r2SCAN predicts that MoTaLu2C4 (space group R-3m) has a formation energy of -0.55 eV per atom.
r2SCAN, for the best-conducting or the mean polarisation gives GaNb3B5 (space group P-62m) a lowest plasmon energy ħω_p (highest-conductivity or averaged polarization) of 22.58 eV.
PBEsol predicts that Y2AsS (space group R-3m) has a ρ(300 K) of 17.4 μΩ·cm.
r2SCAN predicts that tungsten dioxide (WO2) (space group I41/amd) has a computed band-gap energy of 0.00 eV.
r2SCAN predicts that NbNd3O7 (space group C2221) has a formation energy of -3.51 eV per atom.
r2SCAN predicts that PaSbO4 (space group Cm) has a formation energy of -2.74 eV per atom.
r2SCAN gives ScRbO2 (space group P63/mmc) a net magnetic moment μ of 0.00 Bohr magnetons per atom.
r2SCAN predicts that Al2Co3Si4 (space group P-3m1) has a hyperbolic bandwidth of 0.00 eV, a chroma of 20, a color coordinate L* of 76, an a* value of 6, a yellowness (b*) of 19 and a minimum ħω_p over polarizations of 4.88 eV.